1. UAsS (P4/nmm), (100) surface plane, 7.6 Å thick film: DFT (r2SCAN) vacuum work function 4.13 eV
2. CuHg2InS4 (Pmn21), silicon replacing indium, site fraction 1/4: DFT (r2SCAN) ΔE_sub 1.15 eV